According to r2SCAN on HSE06 geometries, the Sn–vacancy pair (SnSi–VSi) in Si (charge -1, spin 1/2, about C2h symmetry, nucleus: Si with 4 Si at 2.36 to 2.39 Å, 3.93 Å from the atom with the most spin, mean of 4 alike) (remark: sensitive to the k-mesh; the isotropic part lacks core polarization) has an isotropic hyperfine constant a(²⁹Si) of -10.2 MHz and an axial spin-dipolar term b of the ²⁹Si A-tensor (A∥ = a_iso + 2b) of -1.72 MHz. At the DD-PBE0 on HSE06 geometries level, Mg on Si's site in 4H-SiC in P63mc (4H polytype, charge +1, spin 3/2, on the quasi-cubic site of Si, about C3v symmetry, nucleus: Si with 4 C at 1.86 to 1.88 Å, 1.86 Å from the atom with the most spin, mean of 6 alike) (remark: the isotropic part lacks core polarization) shows an isotropic hyperfine constant a(²⁹Si) of 8.58 MHz and an axial spin-dipolar term b of the ²⁹Si A-tensor (A∥ = a_iso + 2b) of -0.41 MHz.